Computed values

Compound & Space group & Theory & Formation energy from the elements [eV/atom] \\
\hline
NaCoAs & P4/nmm, No. 129 & DFT-LDA & -0.39 \\